| Crystal | Symmetry | System | Method | Computed E$_g$^dir [eV] |
|---|---|---|---|---|
| Al$_6$P$_5$As | P3m1 | keeping the Ga$_6$P$_5$As lattice | HSE06@PBE | 3.010 |